Within PBEsol, KSbO3 (R-3) is found to have a static dielectric constant of 7.5.
Within PBEsol, ferroelectric lithium metatantalate is found to have a static dielectric constant of 40.5. Experiment gives it a static permittivity of 45 (single crystal).
Within PBE+D3(BJ), trigonal HfS4Sn (P-3m1) (+1.2% biaxial strain in the (0001) plane) is found to have a static dielectric constant of 22.7.
Within r²SCAN, monoclinic AsGa3O12P2 (C2) (+0.8% biaxial strain in the (100) plane) is found to have a static dielectric constant of 5.7.
cubic C7Sn (P-43m) (on the lattice of GeC7) was studied in PBE, where its static dielectric constant equals 8.6.
Na2MgC2O6 (R-3) (at 5 GPa) was studied in r²SCAN, where its static dielectric constant equals 5.8.
Within PBEsol, α-trisilicon tetranitride (-1.6% biaxial strain in the (0001) plane) is found to have a static dielectric constant of 8.2. Experiment gives unstrained Si3N4 (α, P31c) a static permittivity of 7.68 (CVD, at 35 GHz, density 3.15 g/cm3).
trigonal zirconium disulphide (P-3m1) (-2.25% biaxial strain in the (0001) plane) was studied in PBE+D3(BJ), where its static dielectric constant equals 39.4. As measured, unstrained ZrS2 (CdI2 type, P-3m1) has a static permittivity of 34.5 (in the basal plane, 298 K, infrared reflectance).
Within r²SCAN, monoclinic CdMg2O6Zn3 (Cm) is found to have a static dielectric constant of 8.1.
rhombohedral B3Ca3LiMgN6 (R-3m) was studied in r²SCAN, where its static dielectric constant equals 15.2.
Within PBEsol, GaAlP2 (P-4m2) (+0.75% uniaxial strain along [001]) is found to have a static dielectric constant of 11.6.
B1 zinc monoxide (+2% biaxial strain in the (111) plane) was studied in PBE, where its static dielectric constant equals 37.5. Experiment gives unstrained ZnO (P63mc) a static permittivity of 8.75.